crystal  symmetry  system  functional  remark  result  expt.
Pb2ZrTiO6  R3m, #160  Cr substituting for Zr (Cr_Zr)  G0W0 from r2SCAN + r2SCAN relaxation energies  less sure for a partly filled d or f shell; a charge may not be stable; the host's gap is unsure; not converged with the cell's size; not checked against measurements  (2+/1+) double donor level above the valence band 1.26 eV  -
wurtzite GaN  P63mc  N on Ga's site, net spin 0 μB at charge +2 and 1 μB at charge +1, in a metastable form at charge +1  DD-r2SCAN  -  (2+/1+) double donor level above the valence band 1.18 eV; (2+/1+) double donor level below the conduction band 2.51 eV  -
tungstenite (WS2)  P6_3/mmc, #194  interstitial Ta (Ta_i)  HSE  a lower state may be missing; spin-orbit coupling matters here, and is left out; less sure for a partly filled d or f shell; this method missed its lab check  (2+/0) transition level above the valence band 1.21 eV; (2+/0) transition level below the conduction band 0.38 eV  -
HfZrO4  P-1, #2  Gd substituting for Zr (Gd_Zr), ordered alloy  r2SCAN with HSE06 band edges + a polaron self-interaction correction  a charge may not be stable; the host's gap may be too narrow; the carriers probably lie mostly on the host's atoms; this method missed its lab check; 4f levels left out  (1+/0) donor level above the valence band 0.66 eV; (1+/0) donor level below the conduction band 4.72 eV; (0/1−) acceptor level above the valence band 0.77 eV; (0/1−) acceptor level below the conduction band 4.61 eV  -
c-Si  -  substitutional Pt (Pt_Si), ground-state configuration in each charge state  DD-r2SCAN  the spin is unsure  (0/1−) acceptor level above the valence band 0.86 eV; linear pressure coefficient of ε(0/-1) − E_VBM 1 meV/GPa; linear pressure coefficient of E_CBM − ε(0/-1) -18 meV/GPa  Si (Fd-3m): defect level above the valence band 0.42 eV (for Pt, acceptor)
β-SiC  -  interstitial Ni (Ni_i)  r2SCAN with HSE06 band edges  a lower state may be missing; less sure for a partly filled d or f shell  (1+/0) donor level above the valence band 0.68 eV; (1+/0) donor level below the conduction band 1.54 eV  -
monoclinic ZrO2  -  W substituting for Zr (W_Zr), ground-state configuration in each charge state  DD-r2SCAN  not checked against measurements  (1+/0) donor level above the valence band 3.81 eV; linear pressure coefficient of ε(+1/0) − E_VBM 15 meV/GPa; linear pressure coefficient of E_CBM − ε(+1/0) -13 meV/GPa  -
vacancy of Se beside a vacancy of Se across the layer in free-standing monolayer GeSe (puckered)  -  -  r2SCAN+rVV10 with spin–orbit coupling  an unsure charge correction; such values missed their lab check  (2+/1+) double donor level above the valence band -0.71 eV; (2+/1+) double donor level below the conduction band 2.28 eV; Fermi-level position of the +2/+1 charge-state transition, with the vacuum level as zero -5.68 eV  -